HSE06 ΔSCF on r2SCAN+rVV10 geometries run on hydroxylated bixbyite Y2O3(111) surface with 3.1 bridging OH groups per nm², surface Y atom (bonded to 6 O; 1.6 Å below the surface's top heavy atom; one of 13 alike) (remark: its lab check passed, but had no case like this; less sure for a transition metal in a compound) finished: Y 3d5/2 relative binding energy (substrate line set to zero) = 0.42 eV